Computed values

Calculations on Ga₂Ru₂V₃ (10-11) (space group R-3m) (thickness t = 3.6 Å) with PBEsol yield a work function Φ of 4.77 eV.

Calculations on ordered RuGe₀.₂Si₀.₈ (110) (space group P4/mmm) (thickness t = 8.3 Å) with HSE06 yield a work function Φ of 4.87 eV.

With HSE12s, we obtain for the (110) surface of IrCo4Al5 (space group P4/mmm) (8.1 Å film) a work function Φ of 4.69 eV.

With vdW-DF-C09, we obtain for the (110) surface of LiTaIrAl (space group F-43m) (15.1 Å film) a work function Φ of 3.45 eV.

With PBEsol, we obtain for O substituting for F in a sheet of TiF (1 in 18) (remark: doubtful) a work function Φ of 4.51 eV.

With mTASK, we obtain for Co₅Ir₂ (001) (space group C2/m) (thickness t = 5.6 Å) a work function Φ of 3.99 eV.

Calculations on GeNi₃Pd₂Si₃ (010) (space group Amm2) (thickness t = 10.7 Å) with PBEsol yield a work function Φ of 4.74 eV.

Calculations on Rh₈Ti (110) (space group I4/mmm) (thickness t = 22.8 Å) with HSE06 yield a work function Φ of 4.80 eV.

With r2SCAN, we obtain for CCrNZr (11-20) (space group R3m) (thickness t = 7.9 Å) (remark: not the ground state; doubtful) a work function Φ of 3.12 eV.

With r²SCAN+D3(BJ), we obtain for Sb substituting for Sn in a sheet of SnO2 (1 in 12) (remark: doubtful) a work function Φ of 5.14 eV.

With PBEsol, we obtain for the (010) surface of Mn2TiS4 (space group Cm) (4.8 Å film) a work function Φ of 5.29 eV.

With r2SCAN, we obtain for Al₂Mg₂Zn₃ (010) (space group C2/m) (thickness t = 10.2 Å) a work function Φ of 4.20 eV.

Calculations on the (11-20) surface of Rh3NiGa2 (space group P-3m1) (6.3 Å film) with r2SCAN yield a work function Φ of 4.73 eV.

Calculations on MgPt₂SnSr (100) (space group I-4m2) (thickness t = 8.7 Å) with LDA yield a work function Φ of 3.84 eV.

With PBEsol, we obtain for the (100) surface of BaMg2Ge2 (space group I4/mmm) (6.9 Å film) a work function Φ of 3.57 eV.

Calculations on the (100) surface of LaAg3Al (space group I4mm) (6.4 Å film) with HSEsol yield a work function Φ of 3.43 eV.